Within PBEsol, the (111) surface of CaCd3 (space group Pm-3m) (13.2 Å film) is found to have a surface formation energy of 0.56 J m⁻².

In the lab, InSb (F-43m) shows a formation enthalpy of -30.5 kJ/mol (zincblende, 300 K). zinc-blende InSb (space group F-43m) was studied in PBE, where its E_form equals -0.12 eV per atom.

Within PBE+D3(BJ), a 2D sheet of ordered Hf0.75Zr0.25S2 (space group P2/m) (N = 2 layers) is found to have a VBM depth below vacuum of 6.34 eV.

Within PBEsol, CuAu-ordered Ga0.5Al0.5N is found to have a lattice parameter a of 3.142 Å and a cell length c of 4.424 Å.

Within PBEsol, Cu3TaSeS3 (space group R3m) is found to have a longitudinal sound velocity vl (polycrystalline) of 3.798 km/s, an aggregate shear-wave velocity VS of 2.208 km/s and a ΘD (elastic) of 266.4 K.

A (11-20)-cut slab of AlBAs2 (around 9 Å thick, {110} surface in the parent cubic setting, substitutional Sb on the outermost As sites) was studied in LAK, where its VBM depth below vacuum equals 4.93 eV.

The (11-20) surface of GeSi5C2 (space group R3m) (8.2 Å film) was studied in PBEsol, where its electronic density of states near the Fermi level (within about 0.2 eV) equals 0.161 states/eV per atom.

Within HSE06@PBE, Y2TeO6(10-11) (space group R-3) (19.5 Å thick film) is found to have a computed electronic band gap of 4.73 eV.

Within AM05, ordered Cd0.4Zn0.6S(11-20) (space group R3m) (7.8 Å thick film) is found to have a computed electronic band gap of 2.44 eV.

Within rVV10, ScHf3(0001) (space group P63/mmc) (10.1 Å thick film) is found to have a work function of 4.41 eV.

CsICl2(10-10) (space group R-3m) (5.4 Å thick film) was studied in PBEsol, where its VBM depth below vacuum equals 5.80 eV.

MnCu2 (space group P-3m1) was studied in LDA, where its E_form equals 0.20 eV per atom.

Within LDA, Ca6Ge2SO (space group Fm-3m) (remark: doubtful) is found to have a Voigt–Reuss–Hill shear modulus of 38.15 GPa, a modulus of elasticity (Hill average) of 93.61 GPa, a Voigt-Reuss-Hill Poisson ratio ν_VRH of 0.227, a longitudinal sound velocity vl (polycrystalline) of 5.857 km/s, an aggregate shear-wave velocity VS of 3.482 km/s and a ΘD (elastic) of 404.2 K.

A (010)-cut slab of TaWMo (≈14-Å-thick layer with the outermost Mo substituted by Ru, indices in the ordered crystal's lattice basis) was studied in AM05, where its computed electronic band gap equals 0.00 eV.

Neutral interstitial O in LaBi2O4Cl (space group P4/mmm) (32-atom simulation cell) was studied in PBEsol (remark: doubtful: the moment doesn't fit the electron count, so bands are partly filled on this k-mesh), where its net spin magnetisation per cell equals 1.758 μ_B and its largest single-site spin moment (m_max) equals 0.490 μ_B.

The (110) surface of VMn (space group Pm-3m) (10.2 Å film) was studied in LDA (remark: doubtful), where its work function equals 5.05 eV.